Simulation summary

Cu2NiAsS4 (space group I-42m, No. 121) / HISS / computed band gap: 0.0 eV
AlB2PAs2 (space group Imm2), (100) surface, 7.0 Å film / HSE12s / computed band gap: 1.3 eV
La2Cu2O5 (space group Pbam, No. 55), (010) surface, 15.6 Å film / DFT-HSE06 / computed band gap: 0.0 eV
Mg3AgCu2 (space group P4/mmm, No. 123), (110) surface, 6.6 Å film / TASK / computed band gap: 0.0 eV
CdZn4S3Se2 (space group I-4m2, No. 119) / vdW-DF2 / computed band gap: 1.2 eV
BaIr2GaSn (space group P4/nmm, No. 129), (100) surface, 8.9 Å film / DFT-HSE06 / computed band gap: 0.0 eV
Rb2PdH2 (space group I4/mmm), (001) surface, 6.3 Å film / TASK (remark: doubtful: the result may have an error that comes from the set-up or the analysis) / computed band gap: 1.2 eV
La5P4As (space group Immm), (100) surface, 8.5 Å film / HISS+SOC / computed band gap: 0.8 eV